{"formula": "single Si adatom on bare Si(100), with buckled dimers (p(2×2))", "xc": "r²SCAN+rVV10", "distance to the nearest Si atom (at its lowest site) [Å]": 2.36, "height above the clean surface's outermost atom (at its lowest site) [Å]": 0.65, "Bader charge (at its lowest site) [e]": 0.28, "magnitude of its Hirshfeld spin moment (at its lowest site) [μB]": 0.00}
{"formula": "aluminum nitride", "sg": "P6_3mc, no. 186", "case": "ordered alloy with Y substituting for 1 of 6 Al atoms, wurtzite, charge-neutral Al5YN6 supercell, space group P31m, uniaxial tension along [0001], other stress components relaxed", "xc": "r2SCAN meta-GGA", "volume change (at 1% tensile strain) [%]": 0.5, "volume change (at 2.5% tensile strain) [%]": 1.4, "volume change (at 5% tensile strain) [%]": 2.9, "volume change (at 7.5% tensile strain) [%]": 4.5, "volume change (at 10% tensile strain) [%]": 6.2, "volume change (at 12.5% tensile strain) [%]": 8.0}